Simulation summary

HISS gives Sn_In point defect close to the interface of amorphous HfO2 on amorphous In2O3 (z = 3.0 Å into amorphous In2O3, with z = 0 at interface 1) (remark: one site in one model; a metastable level in HSE06; the glass itself may hold the carrier; includes a wider rearrangement of the stack; involves a charge at which the stack's own anions bond to each other; the same calculation in HSE06 missed its lab check) a (+3/+2) charge transition level above the a-In2O3 VBM of 2.56 eV.